{"formula": "Al3LiY3Ge2", "sg": "P-62m", "xc": "DFT-r2SCAN", "cell volume per atom [A^3/atom]": 20.0}
{"formula": "Li2Pd3Zn", "sg": "P4/mmm", "xc": "AM05", "cell volume per atom [A^3/atom]": 13.1}